First-principles data

Ge-substituted Ru(0001) with 25% Ge in the first atomic layer was studied in DFT-PBEsol (remark: the added element's arrangement is assumed), where its work function equals 4.8 eV. the ionization equilibrium [InF2(H2O)4]⁺ ⇌ H⁺ + [InF2(OH)(H2O)3] in aqueous media was studied in PBE0-D3(BJ)/SMD//B3LYP-D4 with 12 explicit outer waters (remark: the same calculation in ωB97M-V/SMD missed its lab check; the method's mean absolute error on like measurements is 2.2 log units), where its pKa at 25 °C equals 6.4. the reaction Ir(C2H4)2(acac)(g) → Ir(s) + 2 C2H4(g) + 3/2 C2H2(g) + 2 CO(g) + 2 H2(g) (acac: acetylacetonate) was studied in RPBE//rev-vdW-DF2 (remark: this method missed its lab check, putting depositions too far uphill), where its electronic reaction energy equals 5.42 eV, its reaction free energy with each gas at 1 bar (200 °C) equals -0.04 eV, its reaction free energy with each gas at 1 bar (300 °C) equals -1.00 eV and its reaction free energy with each gas at 1 bar (400 °C) equals -1.97 eV. the gas-phase dissociation Rh(MeCp)(C2H4)⁺ → Rh(C2H4)⁺ + MeCp was studied in ωB97M-V//ωB97X-D3(BJ) (remark: not checked against measurements), where its dissociation energy at 0 K equals 3.69 eV. A surface Al atom (bonded to 6 Ni and 2 Al, and to Cl of the adsorbate; 0.2 Å above the adsorbate-free surface's top heavy atom) beside intact adsorbed AlMe2Cl on bare NiAl(110) (coverage 1.08 per nm²) was studied in r2SCAN on r2SCAN+rVV10 geometries, where its Bader charge of Al (ground state) equals 1.74 e and its Bader charge of Al (with the core hole, counting its charge) equals 0.33 e. The reaction Si(nPr)(OMe)3 → Si(nPr)(OMe)2* + OMe* (Si(nPr)(OMe)3 = trimethoxy(propyl)silane) on pristine Pt(111) (lateral cell area: 1.07 nm²) was studied in RPBE//r2SCAN+rVV10 (remark: not checked against measurements; its electronic state is in doubt), where its reaction energy (from the separated reactants to the adsorbed products) equals 1.96 eV. Within transition-state theory with Eckart tunneling on ωB97M-V//ωB97X-D3(BJ), the gas-phase reaction Mo(CO)5 + Si(OH)(CH3)(OSiH3)2 → MoH(OSi(CH3)(OSiH3)2)(CO)5 (second reactant: a molecular model of a silanol beside a methyl; surface modeled: a low-k organosilicate) (remark: not checked against measurements) is found to have a log10 of the rate constant in cm³ molecule⁻¹ s⁻¹ (100 °C, high-pressure limit) of -25.1, a log10 of the rate constant in cm³ molecule⁻¹ s⁻¹ (200 °C, high-pressure limit) of -23.4, a log10 of the rate constant in cm³ molecule⁻¹ s⁻¹ (300 °C, high-pressure limit) of -22.2 and a log10 of the rate constant in cm³ molecule⁻¹ s⁻¹ (400 °C, high-pressure limit) of -21.3. An In atom (bonded to 4 O; to 6 O without the defect; 3.24 Å from the defect) at interstitial H (charge -1; as a hydroxyl; nearest metals Zn at 2.3 Å, Ga at 2.4 Å, Ga at 2.4 Å, In at 2.8 Å and In at 3.2 Å) in amorphous In-Ga-Zn-O (In:Ga:Zn = 1:3:2) was studied in HSE06 on r2SCAN geometries (remark: such values missed their lab check, which had only other elements; a learned potential made the glass; metals trap two of the electrons, and in HSE06 such forms are almost never as stable as charge +1; includes a lasting rearrangement of the glass), where its quadrupole coupling C_Q of ¹¹⁵In equals -385 MHz. Mo(N(CH3)2)4 adsorbed on Mo(110) precovered with 4.6 O per nm² (simulation cell of 1.75 nm² in the surface plane) was studied in r2SCAN+rVV10//rev-vdW-DF2 (remark: the same calculation in rev-vdW-DF2 missed its lab check on clean surfaces), where its adsorption energy (negative if bound) equals -4.01 eV. Within r2SCAN on r2SCAN+rVV10 geometries, a Cl atom (in AlCl; bonded to Al) of reacted AlCl3 (split into AlCl (on Co) and 2 × Cl (on Co)) on bare Co(0001) surface (surface coverage 1.19 nm⁻²) (remark: other products may be lower) is found to have a Bader charge of Cl (ground state) of -0.80 e, a Bader charge of Cl (with the core hole, counting its charge) of -0.07 e and an adsorbate's gain of Bader electrons with the core hole (which overstates the charge transfer) of 0.91. The reaction Si4H10(g) → Si2H5* + Si2H5* (dissociative adsorption) at the two atoms of one dimer (bare Si and bare Si) on Si(001)-(2×1) with all other surface sites capped by Cl (2.36 nm² slab cell) was studied in RPBE//r2SCAN+rVV10 (remark: r2SCAN+rVV10 missed its lab check on barriers; a lower path may exist), where its activation barrier (from the adsorbed state) equals 0.60 eV, its transition-state energy (relative to the separated reactants) equals 1.02 eV, its reverse barrier equals 2.00 eV and its overall barrier (largest rise from any state to a later one) equals 1.02 eV. single Sn atom on freestanding pristine monolayer 1T-SnS2 was studied in rev-vdW-DF2 on r2SCAN+rVV10 geometries (remark: the same calculation in r2SCAN+rVV10 missed its lab check; may not be converged), where its binding energy (at its deepest site, against the free atom, positive if bound) equals 2.74 eV.